clean TiN (100) facet, (ethylcyclopentadienyl)(pyrrolyl)ruthenium adsorbed on a full inhibitor layer of butanethiol (bound by BuSH → C4H9S* + ½ H2; 5.6 per nm²), less one molecule per cell,, 1.78 nm² of surface per supercell / rev-vdW-DF2//r2SCAN+rVV10 (remark: not checked against measurements; the reference layer relaxed to a lower form) / molecular adsorption energy (negative if bound) -0.48 eV